compound & space group & system & functional & remark & result & experiment \\
\hline
LiSbO2 & #156 & under 4 GPa & LDA & doubtful: the gap is so narrow that the bands may be inverted & hole effective mass (harmonic mean over directions) 0.121 m0 & - \\
HfSnS4 & P-3m1 & +0.8% uniaxial strain along [11-20] & r2SCAN & - & hole effective mass (harmonic mean over directions) 0.916 m0 & - \\
MgSnO2 & #11 & under uniaxial strain of -0.5% in the [010] direction & PBEsol & - & hole effective mass (harmonic mean over directions) 1.204 m0; total energy per atom referenced to zero strain 0.127 meV per atom; applied uniaxial stress (σ > 0 for tension) -0.315 GPa & - \\
InCl & #139 & - & rev-vdW-DF2 & - & hole effective mass (harmonic mean over directions) 0.621 m0 & - \\
Ba3Ti2SnO9 & #123 & under 4 GPa & optB88-vdW & doubtful & hole effective mass (harmonic mean over directions) 1.199 m0 & - \\
ordered In0.75Al0.25P0.75As0.25 & #156 & under uniaxial strain of +1.5% in the [0001] direction & GLLB-SC & - & hole effective mass (harmonic mean over directions) 0.211 m0 & - \\
Ruddlesden-Popper Sr2SnO4 & I4/mmm & - & PBE+D3 & - & hole effective mass (harmonic mean over directions) 1.335 m0 & - \\
ordered YTa0.5Nb0.5O4 & #3 & under uniaxial strain of +3% in the [010] direction & PBE & - & hole effective mass (harmonic mean over directions) 2.148 m0; total energy per atom referenced to zero strain 3.429 meV per atom; applied uniaxial stress (σ > 0 for tension) 2.902 GPa & - \\
InS & - & two-dimensional (2D) nanosheet, uniaxial strain εyy = -0.75%, y in-plane and ⊥ shortest lattice vector & TPSS & doubtful & hole effective mass (harmonic mean over directions) 3.910 m0 & - \\
HfSi5N8 & Pm & - & rev-vdW-DF2 & - & hole effective mass (harmonic mean over directions) 1.153 m0 & - \\
ordered Ga0.5Al0.5BN2 & #187 & - & LDA & - & hole effective mass (harmonic mean over directions) 0.538 m0 & - \\
Sc5InN6 & #12 & - & RPBE & - & hole effective mass (harmonic mean over directions) 0.402 m0 & - \\
rock-salt RbBr & Fm-3m & -1.5% biaxial strain in the (110) plane & PBE & - & hole effective mass (harmonic mean over directions) 1.548 m0; total energy per atom referenced to zero strain 1.449 meV per atom; average in-plane stress (tensile positive) -0.343 GPa & - \\
LaYO3 & #164 & ε_biax = +0.8% in the (0001) plane & LDA & - & hole effective mass (harmonic mean over directions) 8.473 m0; total energy per atom referenced to zero strain 1.448 meV per atom; average in-plane stress (tensile positive) 2.079 GPa & - \\
Ba2YNbO6 & Fm-3m & - & PBE & doubtful & hole effective mass (harmonic mean over directions) 1.403 m0 & - \\
Cu2CdTiTe4 & #121 & under uniaxial strain of -0.5% in the [110] direction & PBE & doubtful: the gap is so narrow that the bands may be inverted & hole effective mass (harmonic mean over directions) 1.138 m0 & - \\
MgCdZn2O4 & P3m1 & +1.5% biaxial strain in the (0001) plane & PBEsol & - & hole effective mass (harmonic mean over directions) 0.476 m0; total energy per atom referenced to zero strain 2.872 meV per atom; average in-plane stress (tensile positive) 2.372 GPa & - \\
h-BN & #194 & ε_biax = -1% in the (0001) plane & PBE & doubtful & hole effective mass (harmonic mean over directions) 1.054 m0 & - \\
Ag2TaNbO6 & R3 & +1.6% biaxial strain in the (11-20) plane & PBEsol & doubtful & hole effective mass (harmonic mean over directions) 1.692 m0 & - \\
Mo4SSe7 & P3m1 & +1.6% biaxial strain in the (0001) plane, other dimensions held & optB88-vdW & - & hole effective mass (harmonic mean over directions) 0.969 m0 & - \\
ordered AlP0.75As0.25 & #8 & under uniaxial strain of -1.2% in the [010] direction & r2SCAN & - & hole effective mass (harmonic mean over directions) 0.340 m0; total energy per atom referenced to zero strain 1.289 meV per atom; applied uniaxial stress (σ > 0 for tension) -1.636 GPa & - \\
Si2GeO6 & C2 & +2.4% biaxial strain in the (001) plane & PBEsol & doubtful & hole effective mass (harmonic mean over directions) 3.183 m0 & - \\
cubic Ba2BiTaO6 & - & - & PBE & - & hole effective mass (harmonic mean over directions) 0.373 m0 & - \\
6H-SiC & P63mc & +2% biaxial strain in the (0001) plane & PBEsol & - & hole effective mass (harmonic mean over directions) 0.504 m0; average in-plane stress (tensile positive) 10.96 GPa & unstrained SiC (6H, P63mc): hole mass 1 m_e (single overall value) \\